At the RPBE on rescaled r²SCAN geometries level, H bound to the C vacancy in Ti3SiC2 (titanium silicon carbide) (space group #194) (remark: not checked against measurements) shows a log10 of the vacancy-to-host-atom ratio at which half of the hydrogen is trapped at 100 °C of -16.2, a log10 of the vacancy-to-host-atom ratio at which half of the hydrogen is trapped at 400 °C of -9.1 and a log10 of the vacancy-to-host-atom ratio at which half of the hydrogen is trapped at 800 °C of -5.7.